Au₅CuBi₄ intermetallic, (110) film, ~12 Å thick by r2SCAN -> density of states within about 0.2 eV of the Fermi level 0.480 states/eV per atom
rubidium palladium silver fluoride (Rb₂PdAgF₆) [I4/mmm, tetragonal], neutral Rb interstitial (Rbᵢ), relative to the pure elements, supercell of 30 atoms by LDA (remark: doubtful: it includes the strain energy of another functional's geometry) -> formation energy -0.59 eV
MnHfAs2 [P-3m1], neutral Hf vacancy, 32-atom cell, from the pure elements by r2SCAN+rVV10 (remark: doubtful: it includes the strain energy of another functional's geometry) -> formation energy 2.63 eV
anti-NiAs-type rhodium monoboride by r2SCAN -> lattice constant a 3.364 Å, lattice constant c 4.130 Å; vs lab value: a = 3.309, c = 4.224 Å (hexagonal)
Cd5HgSeTe5 [P3m1], neutral Cd vacancy (site 4 of 5), 36-atom cell by HISS (remark: doubtful) -> net spin moment of the cell 0.500 μB, largest spin moment on one atom 0.079 μB
Y₅IrZn₄ intermetallic [P4/mmm, tetragonal], neutral Ir-on-Zn antisite (Ir_Zn) (14-fold site), periodic cell with 40 atoms by r2SCAN -> density of states within about 0.4 eV of the Fermi level 0.637 states/eV per atom
Hf₂NbS₃Te₃ [P3m1, trigonal], Sb dopant on a Te site (Sb_Te) (site 2 of 3), 1-in-12 replacement by r2SCAN+D3(BJ) -> density of states within about 0.4 eV of the Fermi level 0.423 states/eV per atom
Rh4Ni5 [I4/mmm] by SevenNet-0 (machine-learned potential) -> bulk modulus 256 GPa
Ge₇Si₃C₄ [Cm, monoclinic], neutral Ge-on-Si antisite (Ge_Si) (next to 3 Ge and 1 Si), relative to the pure elements, supercell of 42 atoms by PBEsol -> formation energy 0.19 eV
Ta₂Mo₅ intermetallic [R3̄m, rhombohedral] by HSE06 -> calculated band gap 0.00 eV
TiIrGa₅ intermetallic [P4/mmm, tetragonal], Si dopant on a Ga site (Si_Ga) (11-fold site), x_Si = 20% by r2SCAN -> density of states within about 0.4 eV of the Fermi level 0.430 states/eV per atom
Ca₂Ag intermetallic [I4/mmm, tetragonal], Mg dopant on an Ag site (Mg_Ag), 1-in-9 replacement by r2SCAN -> substitution energy 0.63 eV
praseodymium iron silicide (PrFe₂Si₂) [I4/mmm, tetragonal], (101) surface, 3.6 Å slab by PBEsol+SOC -> surface energy 1.90 J/m²
rubidium sodium zinc sulfide (RbNaZnS₂) [C2/c, monoclinic], Ag dopant on a Zn site (Ag_Zn), 1-in-6 replacement by MACE-MPA-0 (machine-learned potential) -> substitution energy 1.46 eV
TaMoS₃Se [Cm, monoclinic], sheet, 1 ML by HISS (remark: doubtful) -> work function 6.12 eV
Hf₂NiAg₃ intermetallic [P4mm, tetragonal] by AM05 (remark: doubtful: it includes the strain energy of another functional's geometry) -> formation energy -0.14 eV per atom
NiAs-type AlP [P63/mmc], Pd substituting for Al, 1 in 24 by r2SCAN-L (remark: doubtful: it includes the strain energy of another functional's geometry) -> substitution energy 0.71 eV
Ga2PAs [Pca21], (110) surface, 9.6 Å film by HSE06 -> electron affinity 4.02 eV
NbNi₂Al₅ intermetallic [I4/mmm, tetragonal], (100) surface, 7.9 Å slab by PBEsol -> surface energy 1.89 J/m²
strontium palladium arsenide (SrPd₂As₄) [I4/mmm, tetragonal] by HSE06 -> calculated band gap 0.00 eV
Ni₈AgCu₄Sn₃ intermetallic [Pmmm, orthorhombic], In dopant on a Sn site (In_Sn) (site 1 of 2), 1-in-6 replacement by r2SCAN -> substitution energy 0.17 eV
potassium sulfhydrate [Pmc2₁, orthorhombic] by DD-RSH-CAM -> calculated widest gap near the Fermi level 6.356 eV, calculated gap between filled and empty levels 6.356 eV
Y₂Sc₂CSb₂ [I4/mmm, tetragonal], (100) surface, 8.9 Å slab by PET-MAD-S 1.6 (machine-learned potential) -> surface energy 1.15 J/m²
V₄AlC₂P [P6̄m2, hexagonal] by r2SCAN -> formation energy -0.72 eV per atom
MoS₂Cl₃ [P2₁/c, monoclinic], neutral Cl vacancy (V_Cl) (site 2 of 3), periodic cell with 24 atoms by rVV10 -> net spin moment of the cell 1 μB, largest spin moment on one atom 0.744 μB
Cd2SiGePAs3 [P1] by vdW-DF3-opt2 -> formation energy -0.08 eV per atom
lanthanum hafnium niobium nitride (LaHfNbN₃) [P2₁/m, monoclinic] by vdW-DF-C09 (remark: doubtful: it includes the strain energy of another functional's geometry) -> formation energy -1.89 eV per atom
RhPt₄ intermetallic [R3̄m, rhombohedral], (0001) surface, 11.2 Å slab by r2SCAN -> density of states within about 0.2 eV of the Fermi level 1.810 states/eV per atom
iron aluminum germanide (Fe₂AlGe) [Pm3̄m, cubic], As dopant on a Ge site (As_Ge) (site 1 of 2), 1-in-8 replacement by PBEsol -> density of states within about 0.4 eV of the Fermi level 0.861 states/eV per atom
Cd₃AsI₃ [Pm, monoclinic], Ge dopant on an As site (Ge_As), 1-in-4 replacement by PBEsol (remark: doubtful) -> substitution energy 1.52 eV
Fe5Ge [P-3m1], neutral Ge vacancy, 36-atom cell by PBEsol -> density of states within about 0.4 eV of the Fermi level 0.878 states/eV per atom, spin polarisation near the Fermi level -8.67 %, net spin moment of the cell 62.17 μB, largest spin moment on one atom 2.403 μB
Ti2TaAlC2 [P-3m1], N substituting for C (next to 3 Ta and 3 Ti), 1 in 16 by PBEsol (remark: doubtful) -> substitution energy -1.41 eV